r²SCAN gives the (100) surface of BaMnN3 (space group Cmcm) (6.2 Å film) (remark: doubtful: the cells may differ in a second way, such as a distortion that only some of them made, so their differences needn't come from the stated change) a vacuum work function of 2.79 eV.